Calculated properties

Compound; Symmetry; Case; Theory; Result
intermetallic FeCoPtNi; #47; -; WC; "density of electronic states g(E) within roughly 0.2 eV on either side of the Fermi level 0.701 states/eV per atom; spin polarization near the Fermi level -37.50 %; largest on-site spin moment 2.855 μ_B"
GeSiCSn; Pmm2; -; TPSS; "density of electronic states g(E) within roughly 0.2 eV on either side of the Fermi level 0.304 states/eV per atom; average v_F 7.905 10⁵ m/s"
intermetallic MgIr2Al; #225; at the lattice parameters of MgIr2Si; MS2; "density of electronic states g(E) within roughly 0.2 eV on either side of the Fermi level 0.281 states/eV per atom; average v_F 9.352 10⁵ m/s"
MgZn; P-6m2; -0.75% biaxial strain in the (0001) plane; DFT-PBEsol; "density of electronic states g(E) within roughly 0.2 eV on either side of the Fermi level 0.291 states/eV per atom; average v_F 10.92 10⁵ m/s; energy relative to the unstrained structure 0.979 meV/atom; mean in-plane stress σ_∥ (positive = tensile) -1.390 GPa"
intermetallic SrPtZn; #46; biaxially strained by -0.8% in the (001) plane; DFT (LDA); density of electronic states g(E) within roughly 0.2 eV on either side of the Fermi level 0.431 states/eV per atom
intermetallic CoAu2AgSn4; #10; -; vdW-DF-C09; "density of electronic states g(E) within roughly 0.2 eV on either side of the Fermi level 0.579 states/eV per atom; largest on-site spin moment 0.013 μ_B"
intermetallic Ag5CuSn2; #25; -; DFT-PBEsol; density of electronic states g(E) within roughly 0.2 eV on either side of the Fermi level 0.292 states/eV per atom
BiNbP2I2; P2/m; -; PBE+D3(BJ); density of electronic states g(E) within roughly 0.2 eV on either side of the Fermi level 0.462 states/eV per atom